First-principles data

InGaZnO4 in a low-density amorphous state at 4.75 g/cm³, O atom (bonded to 2 In and 1 Ga; 3.37 Å from the defect) at interstitial H (charge +1; as a hydroxyl; nearest metals In at 2.8 Å, In at 2.8 Å, Ga at 2.8 Å, In at 2.9 Å and Ga at 2.9 Å) by r2SCAN (remark: such values missed their lab check; a learned potential made the glass) → ¹⁷O quadrupolar coupling constant C_Q 4.37 MHz, electric field gradient asymmetry parameter 0.88